First-principles data

ωB97X-D3(BJ) run on gaseous NbCl5(NCMe), name: (acetonitrile)pentachloroniobium finished: Nb Hirshfeld charge = 0.72 e, lowest Cl Hirshfeld atomic charge = -0.20 e, highest Hirshfeld charge on any Cl atom = -0.13 e, q_Hirsh(MeCN) = 0.22 e